Simulation summary

PtBe intermetallic in P4/mmm by r²SCAN => density 14.91 g/cm³, energy above competing phases -27 meV/atom, cohesive energy 5.51 eV/atom, states at Fermi level 0.20 per eV per atom
TlCaF3 (thallium calcium fluoride) in C2/m by r2SCAN+rVV10 => density 5.87 g/cm³, cohesive energy 4.73 eV/atom
Na3CaNiGe (sodium calcium nickel germanide) in P4/nmm by r²SCAN => density 2.35 g/cm³, energy above competing phases 27 meV/atom, cohesive energy 2.57 eV/atom, states at Fermi level 0.53 per eV per atom
Cs2SeI6 in Fm-3m by r2SCAN+rVV10 => density 4.89 g/cm³, energy above competing phases -1 meV/atom, cohesive energy 2.29 eV/atom
AgBiI4 (silver bismuth iodide) in Imma by r2SCAN+rVV10 => density 6.00 g/cm³, energy above competing phases 18 meV/atom, cohesive energy 2.34 eV/atom
Y2Pa2CH3 in P3m1 by r²SCAN => density 8.63 g/cm³, cohesive energy 4.92 eV/atom, states at Fermi level 0.61 per eV per atom
Pa3Ru6Ga5 intermetallic in Immm by r²SCAN => density 11.34 g/cm³, cohesive energy 5.46 eV/atom, states at Fermi level 0.529 per eV per atom
ScIn3Cl6 (scandium indium chloride) in P21/c, no spin by r2SCAN+rVV10 => density 3.58 g/cm³, cohesive energy 3.61 eV/atom
LaCoC2 (lanthanum cobalt carbide) in Cc by r²SCAN => density 6.82 g/cm³, energy above competing phases -65 meV/atom, cohesive energy 6.28 eV/atom, states at Fermi level 0.08 per eV per atom
ZrRu2 intermetallic in P63/mmc by r²SCAN => density 9.93 g/cm³, energy above competing phases 80 meV/atom, cohesive energy 6.49 eV/atom, states at Fermi level 0.96 per eV per atom
Ag2 Ge1 Mg1 Se4 in I-42m by r²SCAN => density 5.04 g/cm³, energy above competing phases 30 meV/atom, cohesive energy 3.21 eV/atom
KLaNb4O12 in Pm by r²SCAN => density 4.96 g/cm³, cohesive energy 6.62 eV/atom
KLaHf2O6 (potassium lanthanum hafnium oxide) in Cm by r²SCAN => density 7.66 g/cm³, energy above competing phases -5 meV/atom, cohesive energy 6.98 eV/atom
AgTcO3 (silver technetium oxide) in Pm-3m by r²SCAN => density 7.36 g/cm³, energy above competing phases 145 meV/atom, cohesive energy 4.62 eV/atom, states at Fermi level 0.44 per eV per atom
Ag1 C1 O2 in C2/m by r2SCAN+D4 => density 5.33 g/cm³, energy above competing phases 173 meV/atom
BiF3 in Cmcm by rev-vdW-DF2 => density 8.04 g/cm³; vs lab value: BiF3 (phase not stated): density = 8.25 g/cm³ (293 K)
Li9Ag3Sb4 (lithium silver antimonide) in P-43m by r²SCAN => density 5.05 g/cm³, energy above competing phases 3 meV/atom, cohesive energy 2.62 eV/atom
Tl5Te2I in I4/mcm by r2SCAN+rVV10 => density 8.43 g/cm³, energy above competing phases -18 meV/atom, cohesive energy 2.71 eV/atom
Br1 I4 K1 Sn2 in I4/mcm by r2SCAN+rVV10 => density 5.01 g/cm³, energy above competing phases 0 meV/atom, cohesive energy 2.78 eV/atom
B1 NaBr by r²SCAN => density 3.25 g/cm³, energy above competing phases -449 meV/atom, cohesive energy 3.01 eV/atom; vs lab value: density = 3.21 g/cm³ (NaCl type), cohesive energy = 2.95 eV per atom
alpha-ZnP2O6 in C2/c by r²SCAN => density 3.63 g/cm³, energy above competing phases -35 meV/atom, cohesive energy 5.03 eV/atom; vs lab value: ZnP2O6 (amorphous): density = 2.88 g/cm³ (melt-quenched glass)
Mg1 Po6 Te2 in P4/nmm by r²SCAN => density 7.58 g/cm³, cohesive energy 2.31 eV/atom, states at Fermi level 0.431 per eV per atom
Sr2DyNbO6 (strontium dysprosium niobium oxide) in P21/c by r²SCAN => density 6.21 g/cm³, energy above competing phases -33 meV/atom
Li3InP2 (lithium indium phosphide) in I-42d by r²SCAN => density 3.03 g/cm³